Computed values

Mg2Rh (Cmcm, #63), neutral nitrogen at an interstitial site, 36-site supercell by HSE06 → density of states N(E) averaged over approximately E_F ± 0.4 eV 0.227 states/eV per atom
Ca2MgPt7P3 (I-4m2), neutral P vacancy (4-fold site), 26-atom cell by HSE06 → density of states N(E) averaged over approximately E_F ± 0.4 eV 0.242 states/eV per atom
PtPdNi2Si2 (P4mm, #99), neutral antisite silicon on the platinum sublattice, 24-site supercell by r²SCAN → density of states N(E) averaged over approximately E_F ± 0.4 eV 0.303 states/eV per atom
ScPt3Al2 (P63/mmc), neutral Sc vacancy, 48-atom cell by r2SCAN+rVV10 → density of states N(E) averaged over approximately E_F ± 0.4 eV 0.289 states/eV per atom
Sc2PAs (P63/mmc), neutral P vacancy, 32-atom cell by GGA-PBEsol → density of states N(E) averaged over approximately E_F ± 0.4 eV 0.331 states/eV per atom
divanadium phosphide (Pnma, #62) by HSE06 → density of states N(E) averaged over approximately E_F ± 0.4 eV 0.527 states/eV per atom
Nb2MoSe4Te2 (P3m1, #156), substitutional tantalum on the niobium site (site 2 of 2), dopant: Ta, 25% by r2SCAN+rVV10 → density of states N(E) averaged over approximately E_F ± 0.4 eV 0.633 states/eV per atom
Mg2HfIn (P4/mmm, #123), neutral missing magnesium atom, 32-site supercell by r2SCAN+D3(BJ) → density of states N(E) averaged over approximately E_F ± 0.4 eV 0.447 states/eV per atom
dizirconium silicide (I4/mcm, #140) by OFR2 → density of states N(E) averaged over approximately E_F ± 0.4 eV 0.587 states/eV per atom
CaLa2Ni4Ga2 (C2/m, #12), substitutional manganese on the nickel site (4-fold site), site fraction 1/12 by r2SCAN+rVV10 → density of states N(E) averaged over approximately E_F ± 0.4 eV 0.625 states/eV per atom, spin polarization around the Fermi energy -2.76 %, total magnetic moment per cell 3.322 Bohr magnetons, maximum site-projected spin moment 3.730 Bohr magnetons
Nb5Mo (Cmmm, #65) by GGA-PBEsol → density of states N(E) averaged over approximately E_F ± 0.4 eV 1.170 states/eV per atom
YCu4Zn2 (I4/mmm, #139) by GGA-PBEsol → density of states N(E) averaged over approximately E_F ± 0.4 eV 0.414 states/eV per atom
dicopper telluride (C2/m, #12) by LDA → density of states N(E) averaged over approximately E_F ± 0.4 eV 0.233 states/eV per atom
FeAlSi (I4mm, #107), neutral missing aluminum atom, 27-site supercell by HSE12s → density of states N(E) averaged over approximately E_F ± 0.4 eV 0.196 states/eV per atom, spin polarization around the Fermi energy 6.40 %, total magnetic moment per cell 14.24 Bohr magnetons, maximum site-projected spin moment 2.446 Bohr magnetons
ordered Zr0.5Ti0.5N (P4mm, #99), substitutional carbon on the nitrogen site (site 3 of 6), site fraction 1/24 by v2-sregTM → density of states N(E) averaged over approximately E_F ± 0.4 eV 0.397 states/eV per atom
Mg14MnBi (P-6m2, #187), neutral missing magnesium atom (next to 2 Bi and 10 Mg), 32-site supercell by GGA-PBEsol → density of states N(E) averaged over approximately E_F ± 0.4 eV 0.490 states/eV per atom, spin polarization around the Fermi energy -15.89 %, total magnetic moment per cell 6.775 Bohr magnetons, maximum site-projected spin moment 3.792 Bohr magnetons
Sr2TiPd3As4 (P-4m2, #115), neutral antisite palladium on the titanium sublattice, 40-site supercell by vdW-DF3-opt2 → density of states N(E) averaged over approximately E_F ± 0.4 eV 0.422 states/eV per atom
WRuCo2 (P4/mmm), neutral Co vacancy, 32-atom cell by HSE06 → density of states N(E) averaged over approximately E_F ± 0.4 eV 0.336 states/eV per atom
Hf6NbC7 (R-3m, #166), neutral missing hafnium atom (site 3 of 3), 42-site supercell by r2SCAN+rVV10 → density of states N(E) averaged over approximately E_F ± 0.4 eV 0.310 states/eV per atom
Sr2Pd4Zn3In (P-4m2, #115), neutral missing zinc atom (5-fold site), 30-site supercell by GGA-PBEsol → density of states N(E) averaged over approximately E_F ± 0.4 eV 0.380 states/eV per atom
Zr2Ru3In (P4/mmm, #123), neutral missing zirconium atom, 24-site supercell by optB88-vdW → density of states N(E) averaged over approximately E_F ± 0.4 eV 0.705 states/eV per atom
NbCoP (Pnma, #62) by r2SCAN+rVV10 → density of states N(E) averaged over approximately E_F ± 0.4 eV 0.683 states/eV per atom
KAuGa2Te4 (I-4) by WC → density of states N(E) averaged over approximately E_F ± 0.4 eV 0.284 states/eV per atom
Cs2TaBr6 (Fm-3m, #225), neutral missing cesium atom, 36-site supercell by r²SCAN → density of states N(E) averaged over approximately E_F ± 0.4 eV 0.808 states/eV per atom